{"compound": "gaseous SnH2(OH)2", "system": "name: dihydridodihydroxotin", "method": "binary-encounter-Bethe (BEB) theory on Hartree-Fock orbitals with an ωB97M-V threshold", "remark": "not checked against measurements", "total electron-impact ionization cross section at 100 eV [Å²]": 7.54, "total electron-impact ionization cross section at 200 eV [Å²]": 6.16, "total electron-impact ionization cross section at 500 eV [Å²]": 3.70, "total electron-impact ionization cross section at 1000 eV [Å²]": 2.26}